Q: What does r2SCAN+rVV10 give for a Cd-on-Mo substitution (Cd_Mo) in 2H-molybdenum(IV) telluride (P63/mmc)?
A: The Q_Bader(Cd), q = +2 is 0.45 e.

Q: What does r2SCAN+rVV10 give for a Cd-on-Al substitution (Cd_Al) in zinc-blende aluminium antimonide?
A: The Q_Bader(Cd), q = -1 is 0.29 e.